{"compound": "low-density amorphous InGaZnO4 (5.53 g/cm³)", "system": "O atom (bonded to 1 In and 2 Zn; 3.78 Å from the defect) at interstitial H (charge +1; as a hydroxyl; nearest metals Zn at 2.5 Å, Zn at 2.5 Å, In at 2.8 Å, Zn at 3.4 Å and In at 3.5 Å)", "method": "DFT-r2SCAN", "remark": "such values missed their lab check; a learned potential made the glass", "¹⁷O quadrupole coupling constant (C_Q) [MHz]": 4.82, "EFG tensor asymmetry": 0.40}